First-principles data

[DFT (r2SCAN)] WMg3O6 [P2_1/c, monoclinic]: density = 5.74 g/cm³, energy above competing phases = 62 meV/atom, cohesive energy = 5.73 eV/atom